Simulation summary

Q: What does r²SCAN+rVV10 give for AlNbO4 (001) with a Sm (0001) overlayer?
A: The shortest interatomic distance across the interface is 2.34 angstrom and the interfacial dipole shift is -0.21 eV.

Task: estimate the r²SCAN+rVV10 with HSE06 band edges result for KI (100) on GeAsSe (001).
Answer: VBM of the film relative to the substrate -0.07 eV and CBM of the film relative to the substrate 2.37 eV

Q: What does r²SCAN+rVV10 give for P42/nmc HgI2(001) on Fm-3m RaF2(110)?
A: The work of interfacial separation is 0.11 J m-2, the shortest interatomic distance across the interface is 2.35 angstrom and the interfacial dipole shift is 1.58 eV.

Q: What does r²SCAN+rVV10 give for P42/nmc ZrO2(001) on F-43m BeS(110)?
A: The work of interfacial separation is 0.66 J m-2, the shortest interatomic distance across the interface is 1.60 angstrom and the interfacial dipole shift is -0.45 eV.

Task: estimate the r²SCAN+rVV10 with HSE06 band edges result for an Ag (110) contact to ZrS3 (001) (remark: this method failed a lab check: a barrier's change between two metals on one substrate).
Answer: Schottky barrier to the conduction band 0.21 eV and Schottky barrier to the valence band 1.76 eV

Q: What does r²SCAN+rVV10 with HSE06 band edges give for a Mo (111) contact to WSe2 (0001) (remark: this method failed a lab check: a barrier's change between two metals on one substrate)?
A: The Schottky barrier to the conduction band is 0.51 eV and the Schottky barrier to the valence band is 0.90 eV.

Task: estimate the DFT-r2SCAN result for crystalline VZrN2 on amorphous HfO2 (remark: a learned potential made the glass; this method failed its lab check).
Answer: effective metal work function 3.613 eV

Task: estimate the DFT-r2SCAN result for the a-ZrO2–largely disordered AlCu interface, with 4.5 interfacial O atoms per nm² (remark: a learned potential made the glass).
Answer: vacuum work function of the electrode cleaved from the insulator 5.029 eV

Q: What does r²SCAN with HSE06 band edges give for c-BN (001) contacted by TaN (remark: this method failed its lab check)?
A: The Schottky barrier to the conduction band is 3.84 eV and the Schottky barrier to the valence band is 1.94 eV.

Task: estimate the DFT-r2SCAN result for amorphous SiO2/largely crystalline HfO2 with a layer of Ti oxide (remark: a learned potential made the glass).
Answer: ΔVt -0.029 V, increase in total thickness (Δd) 2.487 angstrom and energy relative to the crystalline oxide, normalised per cation 0.150 eV

Q: What does r²SCAN+rVV10 with HSE06 band edges give for La2Hf2O7 (110) on PtO2 (010)?
A: The VBM of the film relative to the substrate is -0.49 eV and the CBM of the film relative to the substrate is 3.30 eV.

Q: What does dielectric-dependent PBE0 give for Si3Ge with an a-Mg0.9Nb0.1O1.15 overlayer (remark: a learned potential made the glass; this method failed its lab check)?
A: The theoretical insulator bandgap Eg is 5.755 eV.